Relaxed structures from a DFT study of Ti on C's site at the 30° Shockley partial in C (Fd-3m)

They can include metastable forms and reference structures, such as a clean host or a free molecule. Learned potentials proposed many of the starting structures, and made any amorphous part.

The defect in the dipole's cell (C575Ti), relaxed in r2SCAN:
576
Lattice="13.4648 -12.3769 0.6472 12.7765 12.3769 -0.4994 0 0 10.0687" pbc="T T T"
C 7.856 5.918 -0.176
C 10.812 3.851 -0.056
C 16.616 4.383 -0.073
C 12.255 5.907 -0.053
C 16.605 5.918 -0.086
C 9.328 6.428 -0.109
C 18.045 6.452 -0.136
C 9.341 7.979 -0.091
C 9.402 1.783 -0.023
C 13.775 1.799 0.014
C 10.847 2.309 -0.016
C 15.21 2.32 -0.008
C 15.177 3.86 -0.042
C 12.265 4.366 -0.043
C 13.708 6.421 -0.048
C 13.717 7.96 -0.034
C 10.817 8.483 -0.041
C 15.167 8.472 -0.043
C 10.858 10.024 0.008
C 15.192 10.011 -0.008
C 12.331 10.542 0.032
C 8.116 -0.291 0.133
C 12.398 -0.263 0.086
C 9.508 0.237 0.077
C 13.83 0.255 0.067
C 8.141 -1.852 0.205
C 18.381 -4.362 0.307
C 6.733 -3.936 0.31
C 6.734 -2.451 0.302
C 5.273 -4.416 0.369
C 19.856 -3.833 0.377
C 19.861 -2.261 0.358
C 3.85 -1.856 0.467
C 21.395 -1.794 0.595
C 3.885 -0.279 0.56
C 2.504 0.251 0.623
C 20.385 1.703 0.618
C 2.63 1.815 0.741
C 21.554 -0.26 0.829
C 25.88 -0.267 0.763
C 24.46 0.258 0.797
C 4.13 2.318 0.804
C 21.721 2.34 0.866
C 4.161 3.864 0.863
C 21.672 3.892 0.974
C 5.643 4.359 0.977
C 7.12 6.445 1.046
C 20.252 0.407 1.093
C 8.606 3.843 1.139
C 18.768 4.446 1.104
C 18.766 5.958 1.089
C 6.025 -0.434 1.201
C 7.183 1.746 1.155
C 8.638 2.295 1.188
C 17.402 2.336 1.221
C 13.002 3.853 1.226
C 17.35 3.879 1.175
C 10.069 4.364 1.18
C 14.448 4.369 1.217
C 10.061 5.911 1.169
C 14.435 5.908 1.206
C 11.525 6.422 1.2
C 15.881 6.424 1.186
C 11.538 7.966 1.218
C 15.886 7.957 1.195
C 13 8.478 1.235
C 14.58 -0.258 1.335
C 18.922 -0.214 1.286
C 11.658 0.251 1.334
C 16.014 0.264 1.309
C 11.593 1.794 1.268
C 15.958 1.81 1.251
C 13.036 2.311 1.26
C 13.036 10.021 1.277
C 14.492 10.537 1.279
C 11.752 -10.551 1.375
C 13.208 -10.031 1.385
C 13.237 -8.488 1.427
C 14.701 -7.976 1.445
C 11.786 -4.378 1.45
C 13.233 -3.862 1.44
C 13.2 -2.32 1.408
C 10.287 -1.815 1.417
C 14.643 -1.802 1.4
C 10.227 -0.272 1.361
C 7.346 0.204 1.351
C 10.345 -7.97 1.462
C 10.348 -6.432 1.476
C 14.711 -6.432 1.464
C 11.798 -5.917 1.458
C 16.176 -5.92 1.496
C 16.168 -4.372 1.486
C 8.885 -3.88 1.494
C 17.633 -3.849 1.525
C 8.861 -2.344 1.463
C 17.602 -2.3 1.477
C 6.007 -1.906 1.55
C 19.066 -1.75 1.504
C 19.117 -6.452 1.62
C 7.45 -5.93 1.553
C 7.449 -4.412 1.554
C 20.595 -4.366 1.688
C 4.553 -3.91 1.656
C 4.57 -2.389 1.671
C 22.079 -3.875 1.802
C 4.737 0.215 1.793
C 22.113 -2.332 1.86
C 23.613 -1.829 1.923
C 1.784 -0.272 1.863
C 0.366 0.256 1.899
C 23.732 -0.266 2.044
C 22.331 0.251 2.097
C 4.865 1.766 2.058
C 22.368 1.806 2.17
C 6.385 2.248 2.303
Ti 20.027 2.316 2.292
C 6.384 3.824 2.286
C 20.939 4.43 2.292
C 7.856 5.918 2.342
C 19.436 4.097 2.366
C 7.857 4.354 2.357
C 16.62 4.381 2.445
C 16.607 5.916 2.432
C 9.327 6.429 2.409
C 18.048 6.444 2.39
C 9.34 7.981 2.428
C 18.141 0.272 2.541
C 9.393 1.781 2.497
C 13.781 1.798 2.53
C 18.067 1.798 2.504
C 10.845 2.307 2.502
C 15.219 2.318 2.51
C 10.81 3.85 2.461
C 15.182 3.858 2.475
C 12.265 4.365 2.474
C 12.255 5.907 2.464
C 13.71 6.421 2.468
C 13.72 7.962 2.482
C 10.816 8.483 2.478
C 15.173 8.475 2.473
C 10.855 10.026 2.528
C 15.205 10.016 2.507
C 13.914 -10.553 2.628
C 12.406 -0.262 2.601
C 16.739 -0.262 2.59
C 9.468 0.239 2.607
C 13.839 0.255 2.582
C 12.326 10.542 2.552
C 11.034 -10.027 2.664
C 15.387 -10.036 2.654
C 11.056 -8.487 2.704
C 15.423 -8.493 2.704
C 12.514 -7.973 2.696
C 12.523 -6.432 2.712
C 9.626 -5.917 2.749
C 13.979 -5.918 2.717
C 9.617 -4.385 2.74
C 13.968 -4.377 2.709
C 11.056 -3.866 2.709
C 15.422 -3.862 2.722
C 11.025 -2.326 2.677
C 15.387 -2.322 2.683
C 8.118 -1.834 2.727
C 12.461 -1.806 2.654
C 16.833 -1.798 2.69
C 8.024 -0.3 2.661
C 16.899 -7.989 2.754
C 8.184 -6.428 2.79
C 16.91 -6.437 2.774
C 18.382 -5.925 2.841
C 18.38 -4.362 2.825
C 6.714 -3.896 2.832
C 6.7 -2.351 2.823
C 5.272 -4.412 2.892
C 19.855 -3.832 2.895
C 19.857 -2.261 2.878
C 3.885 -1.856 2.982
C 21.388 -1.786 3.111
C 3.99 -0.299 3.063
C 2.551 0.246 3.122
C 25.871 -0.266 3.288
C 21.556 -0.241 3.328
C 24.45 0.26 3.326
C 2.641 1.811 3.252
C 4.135 2.31 3.316
C 4.164 3.861 3.377
C 20.247 0.428 3.528
C 21.668 3.906 3.539
C 5.644 4.357 3.493
C 21.695 2.371 3.568
C 18.764 5.957 3.65
C 7.12 6.446 3.563
C 7.161 1.738 3.681
C 8.631 2.289 3.707
C 17.373 2.33 3.736
C 8.603 3.839 3.657
C 13.002 3.853 3.742
C 17.343 3.877 3.7
C 10.068 4.362 3.697
C 14.447 4.369 3.733
C 18.765 4.442 3.651
C 10.061 5.91 3.686
C 14.435 5.907 3.723
C 11.525 6.422 3.717
C 15.88 6.423 3.703
C 11.538 7.965 3.734
C 15.884 7.955 3.713
C 18.938 -0.225 3.822
C 11.661 0.25 3.842
C 16.004 0.261 3.835
C 11.594 1.794 3.782
C 15.942 1.809 3.784
C 13.036 2.311 3.775
C 13.001 8.477 3.751
C 13.038 10.02 3.791
C 14.496 10.537 3.791
C 11.743 -10.55 3.901
C 13.203 -10.03 3.901
C 13.235 -8.487 3.944
C 13.198 -2.321 3.926
C 10.289 -1.816 3.929
C 14.641 -1.804 3.919
C 10.234 -0.271 3.868
C 14.575 -0.26 3.858
C 7.27 0.202 3.935
C 10.344 -7.966 3.986
C 14.7 -7.975 3.962
C 10.348 -6.43 3.996
C 14.71 -6.432 3.981
C 11.797 -5.917 3.976
C 16.176 -5.92 4.013
C 11.786 -4.378 3.967
C 16.167 -4.373 4.003
C 8.886 -3.881 4.006
C 13.232 -3.862 3.958
C 17.632 -3.85 4.044
C 8.862 -2.344 3.975
C 17.601 -2.303 3.997
C 19.069 -1.754 4.031
C 20.341 1.724 3.985
C 19.117 -6.452 4.136
C 7.449 -5.931 4.073
C 7.449 -4.413 4.063
C 20.593 -4.364 4.206
C 4.549 -3.913 4.18
C 4.56 -2.396 4.208
C 5.982 -1.903 4.16
C 22.075 -3.868 4.321
C 22.105 -2.317 4.382
C 23.606 -1.823 4.444
C 1.796 -0.272 4.368
C 4.659 0.221 4.376
C 0.378 0.256 4.404
C 5.97 -0.431 4.523
C 23.71 -0.262 4.577
C 22.291 0.276 4.643
C 4.844 1.776 4.587
C 22.4 1.837 4.749
C 6.378 2.26 4.823
C 6.381 3.827 4.804
C 20.949 4.418 4.819
C 19.504 3.911 4.885
C 7.857 4.355 4.874
C 7.856 5.918 4.858
C 9.327 6.429 4.925
C 18.044 6.452 4.914
C 9.341 7.98 4.943
C 9.402 1.783 5.01
C 13.77 1.798 5.049
C 18.096 1.829 5.004
C 10.847 2.309 5.017
C 15.202 2.318 5.028
C 19.505 2.373 4.982
C 10.812 3.851 4.978
C 15.174 3.86 4.993
C 12.265 4.366 4.99
C 16.612 4.384 4.961
C 12.255 5.907 4.981
C 16.603 5.918 4.951
C 13.708 6.421 4.985
C 13.718 7.96 5
C 10.818 8.483 4.993
C 15.168 8.472 4.991
C 10.859 10.025 5.042
C 15.193 10.011 5.026
C 13.919 -10.553 5.141
C 12.397 -0.263 5.119
C 16.753 -0.248 5.107
C 9.508 0.237 5.11
C 13.829 0.254 5.101
C 18.181 0.286 5.065
C 12.333 10.542 5.066
C 11.058 -10.023 5.199
C 15.39 -10.037 5.167
C 11.067 -8.481 5.226
C 15.425 -8.494 5.219
C 12.52 -7.969 5.214
C 12.526 -6.429 5.23
C 13.981 -5.916 5.234
C 13.97 -4.374 5.226
C 11.053 -3.866 5.226
C 15.424 -3.859 5.239
C 11.022 -2.326 5.195
C 15.389 -2.317 5.2
C 8.141 -1.852 5.24
C 12.457 -1.807 5.172
C 16.838 -1.792 5.208
C 8.116 -0.291 5.167
C 16.9 -7.99 5.27
C 8.176 -6.432 5.313
C 16.911 -6.438 5.29
C 9.623 -5.919 5.269
C 9.613 -4.386 5.258
C 18.379 -4.363 5.343
C 6.732 -3.936 5.347
C 6.733 -2.451 5.337
C 18.382 -5.926 5.358
C 5.273 -4.416 5.413
C 19.854 -3.832 5.415
C 19.85 -2.258 5.399
C 3.85 -1.856 5.501
C 21.376 -1.772 5.64
C 3.886 -0.279 5.593
C 2.506 0.251 5.656
C 25.888 -0.267 5.797
C 24.474 0.26 5.834
C 2.632 1.816 5.774
C 4.131 2.318 5.837
C 21.513 -0.217 5.908
C 4.162 3.864 5.897
C 21.675 2.392 6.047
C 21.684 3.915 6.046
C 5.644 4.359 6.011
C 18.772 5.946 6.145
C 7.121 6.444 6.079
C 6.025 -0.434 6.235
C 7.183 1.746 6.189
C 20.218 1.926 6.206
C 8.638 2.295 6.221
C 17.358 2.342 6.249
C 8.606 3.842 6.173
C 17.34 3.883 6.21
C 10.069 4.364 6.213
C 18.775 4.43 6.15
C 10.061 5.911 6.202
C 14.433 5.909 6.24
C 11.525 6.422 6.234
C 15.879 6.426 6.221
C 15.885 7.958 6.23
C 15.997 0.264 6.347
C 11.59 1.794 6.302
C 15.935 1.811 6.291
C 13.031 2.312 6.294
C 12.999 3.853 6.26
C 14.444 4.371 6.251
C 11.539 7.965 6.251
C 13.001 8.477 6.268
C 13.038 10.02 6.31
C 14.494 10.537 6.312
C 11.768 -10.545 6.42
C 13.218 -10.029 6.419
C 13.198 -2.32 6.442
C 14.64 -1.802 6.435
C 10.226 -0.272 6.395
C 14.571 -0.258 6.371
C 18.885 -0.209 6.357
C 7.346 0.204 6.385
C 11.656 0.25 6.368
C 13.243 -8.485 6.461
C 10.352 -7.958 6.503
C 14.704 -7.974 6.479
C 10.353 -6.426 6.513
C 14.713 -6.431 6.498
C 11.8 -5.913 6.493
C 16.177 -5.919 6.53
C 11.787 -4.376 6.484
C 16.167 -4.372 6.521
C 8.885 -3.88 6.529
C 13.233 -3.86 6.475
C 8.86 -2.344 6.498
C 17.597 -2.302 6.515
C 10.287 -1.816 6.452
C 19.055 -1.752 6.549
C 20.209 0.437 6.507
C 7.451 -5.929 6.595
C 7.448 -4.411 6.59
C 17.63 -3.85 6.562
C 6.007 -1.905 6.584
C 19.118 -6.452 6.654
C 20.595 -4.367 6.722
C 4.552 -3.907 6.693
C 4.57 -2.387 6.707
C 22.079 -3.872 6.834
C 4.737 0.216 6.827
C 22.112 -2.325 6.892
C 1.789 -0.272 6.896
C 0.376 0.256 6.931
C 23.617 -1.825 6.954
C 23.749 -0.26 7.071
C 22.364 0.273 7.134
C 4.865 1.766 7.092
C 22.403 1.856 7.227
C 6.385 2.248 7.337
C 6.385 3.823 7.32
C 20.957 4.432 7.323
C 19.497 2.468 7.39
C 19.495 3.954 7.387
C 7.858 4.354 7.391
C 7.856 5.917 7.375
C 9.328 6.428 7.442
C 18.049 6.444 7.423
C 9.393 1.781 7.531
C 18.085 1.853 7.498
C 10.843 2.307 7.537
C 15.204 2.32 7.543
C 10.81 3.85 7.496
C 15.175 3.861 7.509
C 12.264 4.366 7.508
C 16.614 4.386 7.478
C 12.254 5.908 7.499
C 16.605 5.919 7.466
C 13.708 6.422 7.503
C 9.341 7.979 7.46
C 13.719 7.962 7.517
C 10.817 8.483 7.51
C 15.172 8.475 7.507
C 15.205 10.016 7.542
C 12.402 -0.262 7.636
C 16.723 -0.243 7.627
C 9.468 0.24 7.641
C 13.832 0.255 7.617
C 18.117 0.287 7.571
C 13.771 1.8 7.565
C 10.858 10.025 7.559
C 12.33 10.541 7.584
C 13.927 -10.552 7.661
C 11.063 -10.016 7.7
C 15.393 -10.036 7.687
C 11.076 -8.475 7.738
C 15.426 -8.492 7.738
C 12.525 -7.966 7.73
C 12.529 -6.426 7.746
C 13.97 -4.373 7.744
C 11.056 -3.865 7.743
C 11.025 -2.325 7.712
C 15.387 -2.316 7.718
C 12.459 -1.806 7.689
C 16.833 -1.789 7.726
C 8.024 -0.3 7.695
C 16.9 -7.988 7.788
C 8.181 -6.431 7.827
C 16.911 -6.436 7.808
C 9.627 -5.915 7.784
C 13.983 -5.914 7.751
C 9.617 -4.385 7.775
C 15.424 -3.858 7.757
C 8.118 -1.834 7.761
C 18.383 -5.925 7.875
C 5.272 -4.41 7.926
C 18.381 -4.362 7.86
C 6.714 -3.894 7.867
C 19.858 -3.834 7.929
C 6.7 -2.35 7.858
C 19.861 -2.266 7.909
C 3.884 -1.854 8.016
C 21.4 -1.783 8.142
C 3.99 -0.299 8.098
C 2.553 0.247 8.157
C 20.269 0.435 8.202
C 25.881 -0.267 8.319
C 21.592 -0.226 8.348
C 2.643 1.811 8.287
C 24.47 0.26 8.351
C 4.136 2.31 8.35
C 4.164 3.861 8.412
C 20.248 1.925 8.511
C 21.692 2.397 8.498
C 21.692 3.918 8.543
C 5.645 4.357 8.527
C 7.121 6.444 8.597
C 7.16 1.738 8.716
C 8.631 2.289 8.741
C 8.602 3.839 8.692
C 17.342 3.884 8.728
C 10.068 4.362 8.731
C 18.777 4.432 8.665
C 10.061 5.91 8.72
C 18.773 5.946 8.661
C 15.878 6.424 8.738
C 15.884 7.956 8.748
C 18.962 -0.203 8.796
C 11.593 1.794 8.818
C 15.938 1.812 8.806
C 13.034 2.312 8.811
C 17.36 2.344 8.759
C 13 3.853 8.777
C 14.445 4.37 8.768
C 14.433 5.908 8.757
C 11.525 6.422 8.751
C 11.538 7.965 8.769
C 13.001 8.477 8.785
C 13.038 10.02 8.825
C 14.496 10.537 8.826
C 11.775 -10.545 8.925
C 13.22 -10.029 8.932
C 10.233 -0.271 8.903
C 14.57 -0.257 8.893
C 11.66 0.251 8.878
C 15.994 0.265 8.867
C 13.244 -8.485 8.978
C 10.357 -7.955 9.014
C 14.704 -7.973 8.997
C 10.356 -6.425 9.028
C 14.714 -6.429 9.016
C 11.802 -5.912 9.01
C 16.178 -5.918 9.048
C 11.788 -4.375 9.002
C 16.169 -4.369 9.038
C 8.886 -3.881 9.04
C 13.234 -3.86 8.993
C 8.862 -2.344 9.009
C 13.199 -2.319 8.96
C 17.607 -2.294 9.028
C 10.289 -1.815 8.963
C 14.64 -1.801 8.954
C 7.27 0.203 8.97
C 7.452 -5.93 9.1
C 7.449 -4.412 9.096
C 17.635 -3.846 9.077
C 19.08 -1.742 9.051
C 19.118 -6.453 9.17
C 20.596 -4.367 9.239
C 4.548 -3.91 9.212
C 4.56 -2.394 9.241
C 5.982 -1.902 9.194
C 22.079 -3.873 9.351
C 22.115 -2.327 9.409
C 1.797 -0.272 9.404
C 4.658 0.222 9.411
C 0.378 0.256 9.439
C 23.613 -1.827 9.472
C 5.97 -0.431 9.559
C 23.72 -0.265 9.589
C 22.306 0.269 9.636
C 4.844 1.776 9.622
C 22.428 1.836 9.689
C 19.516 2.38 9.791
C 6.381 3.827 9.839
C 20.955 4.419 9.826
C 6.378 2.26 9.858
C 19.513 3.913 9.883
C 7.857 4.355 9.909
C 18.112 1.834 9.994
C 16.759 -0.244 10.125
C 18.192 0.293 10.065
C 13.922 -10.553 10.176
C 11.073 -10.026 10.194
C 15.392 -10.037 10.203
C 11.073 -8.482 10.249
C 12.522 -7.968 10.247
C 11.022 -2.325 10.229
C 15.392 -2.314 10.233
C 12.458 -1.806 10.207
C 16.843 -1.787 10.238
C 15.426 -8.494 10.254
C 16.9 -7.99 10.305
C 8.179 -6.432 10.34
C 12.528 -6.428 10.263
C 16.911 -6.437 10.324
C 9.625 -5.918 10.3
C 13.982 -5.915 10.269
C 9.614 -4.385 10.292
C 13.971 -4.373 10.261
C 11.054 -3.865 10.261
C 15.426 -3.857 10.273
C 18.383 -5.926 10.392
